Calculated properties

Crystal	Space group	System	Method	Remark	Effective mass of electrons [m₀]
Na$_2$Cs$_3$Cl$_3$IBr	I$\bar{4}$m2	on the lattice of Cs3Ag2Cl3IBr	DFT-r2SCAN	-	0.42
SnZrSi$_2$O$_8$	I$\bar{4}$	+3% biaxial strain in the (001) plane, other dimensions held	DFT-PBEsol	-	0.42
Zr3TiO8	P-43m	at 7.5 GPa	DFT-HSE06	doubtful	2.44
Mg₄SeSTe₂	Aem2, #39	-	optPBE-vdW	-	0.20
ZrP$_2$O$_6$H$_2$	P$\bar{3}$m1	+1.6% biaxial strain in the (0001) plane, other dimensions held	r2SCAN+D3(BJ)	-	1.00
SnGe5SeTe5	Pm	-	DFT-r2SCAN	doubtful	0.22
delafossite InCuO$_2$	R$\bar{3}$m	+2.25% shear strain between [0001] and [11-20]	vdW-DF-cx	-	0.49
C$_{18}$H$_4$Cl$_4$As$_4$S$_4$	P$\bar{1}$	-3% uniaxial strain along [001]	rVV10	doubtful	2.37
MoSnCu$_6$S$_8$	F$\bar{4}$3m	-	DFT (LDA)	doubtful: the differences between the cells may be largely numerical noise or rounding	0.19
MnRb$_2$Br$_4$	Fmmm	+2% uniaxial strain along [001]	DFT-r2SCAN	doubtful	4.38
S	P3$_2$21	at 1.5 GPa	GLLB-SC	-	0.72
ScGe2SbTe5	P3m1	at 1 GPa	DFT-HSE06	-	0.55
RhThAs	F$\bar{4}$3m	-	TASK	doubtful	0.34
LuF$_3$	Pmmn	on the lattice of LaF3	DFT-r2SCAN	doubtful: it relaxed to a cell whose proportions differ from the given one's by over 8%	0.50
α-SnSe	Pnma	+2.4% shear strain between [100] and [010]	GAM	-	0.19
C4H12F4O2Se2Sn2	P-1	+2.4% uniaxial strain along [100], other dimensions held	r2SCAN+D3(BJ)	doubtful	1.86
SnAl$_4$GeTe$_2$	I$\bar{4}$	+2.4% uniaxial strain along [110]	DFT-PBEsol	-	0.16
In$_2$Ba$_3$O$_6$	I4/mmm	-0.75% uniaxial strain along [100]	optB88-vdW	-	0.30
YBi$_2$S$_4$Cl	C2/m	on the lattice of Bi2InS4Cl	LAK	-	0.32
TiLaNO$_2$	I2$_1$2$_1$2$_1$	+2% biaxial strain in the (001) plane	DFT-r2SCAN	-	0.96
SnGeO$_3$	P2$_1$/m	-	r2SCAN+D3(BJ)	doubtful: it relaxed to a cell whose proportions differ from the given one's by over 8%	0.44
C$_4$H$_6$N$_2$S$_3$	P2$_1$/c	-	mBEEF	doubtful	3.28
YF$_3$	Pmmn	-	DFT-r2SCAN	-	2.38
Al2Ga3N3As2	C2	+3% biaxial strain in the (001) plane, other dimensions held	DFT-PBEsol	-	0.09